We ran HSE06 on the Sr₃Cu₂In₄ (1 1 0) surface (C2/m) (12.9 Å thick) and found that its theoretical band gap is 0.0 eV.
We ran HSE06 on the ScZrRuCo (1 1 0) surface (P4mm) (6.7 Å thick) and found that its theoretical band gap is 0.0 eV.
We ran HSEsol on Au₂In₂SnBi (R3m) and found that its theoretical band gap is 0.0 eV.
We ran HISS on the ZrNbNiP (0 1 0) surface (P2₁/m) (5.3 Å thick) and found that its theoretical band gap is 0.0 eV.
We ran PBEsol on the Ti₂Pd₅ (0 0 1) surface (C2/c) (3.5 Å thick) and found that its theoretical band gap is 0.0 eV.
We ran HSE06 on a (110) film of RhCu4Al5 (about 9 Å thick ({310} on the underlying cubic axes), with Ni for the outermost Cu) and found that its theoretical band gap is 0.0 eV.
We ran HSEsol on the Nb₄AuSiC₂ (112̄0) surface (P6̄m2) (7.9 Å thick) and found that its theoretical band gap is 0.0 eV.
When ordered In₀.₇₅Ga₀.₂₅ (Fmmm) is calculated with r²SCAN+D3(BJ), the theoretical band gap is 0.0 eV.
When a (010) film of Sc2PtPdGa4 (about 8 Å thick (on the ordered crystal's own axes)) is calculated with HSE06, the theoretical band gap is 0.0 eV.
When the Ta₂Pd₄Au₃ (0 0 1) surface (C2/m) (16.3 Å thick) is calculated with r2SCAN, the theoretical band gap is 0.0 eV.
When the (010) surface of CsCNSe (Pnma) (15.9 Å film) is calculated with HSE12, the theoretical band gap is 5.0 eV.
We ran HSE06 on the AuSn₂Sb (112̄0) surface (R3̄m) (6.3 Å thick) and found that its theoretical band gap is 0.0 eV.
When ScTiNi5Pd (P4/mmm) is calculated with r2SCAN, the theoretical band gap is 0.0 eV.
We ran PBEsol on the Hf₃Si (1 0 0) surface (I4/mmm) (8.2 Å thick) and found that its theoretical band gap is 0.0 eV.
We ran HSE06 on ordered Sn₀.₇₅Ge₀.₂₅C (Cm) (remark: doubtful) and found that its theoretical band gap is 0.5 eV.
When Co3Ru3Ge2Si (P-62m) is calculated with r²SCAN+rVV10, the theoretical band gap is 0.0 eV.